- isolated Ni(ads) on biaxially strained Cu(100) (ε = −1.5%, compressive): DFT (PBEsol) (remark: the same calculation in r2SCAN+rVV10 missed its lab check on metal adatoms) adsorption energy relative to the free atom (negative = bound) -4.077 eV